Computed values

tetragonal Ga2GeTe [I-42d], (102) facet
functional: r2SCAN
surface energy σ: 0.63 J m⁻²